Calculated properties

SCAN+rVV10 run on monoclinic Sn₅HgSe₆ (C2/m) (remark: doubtful: it includes the strain energy of another functional's geometry) finished: formation energy = -0.32 eV per atom
LDA run on triclinic Ga₄AlAs₂N₃ (P1) finished: formation energy = -0.55 eV per atom
LAK run on tetragonal PbMg₂H₆ (P4/mmm) finished: formation energy = 0.01 eV per atom
r2SCAN run on rhombohedral Cd₂Ga₂O₅ (R3m) finished: formation energy = -1.55 eV per atom
r2SCAN run on monoclinic BiSAt (P2₁/m) finished: formation energy = -0.56 eV per atom
HSE06 run on rhombohedral Nb₃Mo₄ (R3m) (remark: doubtful: it includes the strain energy of another functional's geometry) finished: formation energy = -0.11 eV per atom
PET-OMat-S (machine-learned potential) run on hexagonal BaBi (P6̄2m) finished: formation energy = -0.83 eV per atom
PBEsol run on tetragonal BeCu₂SiTe₄ (I4̄) finished: formation energy = -0.13 eV per atom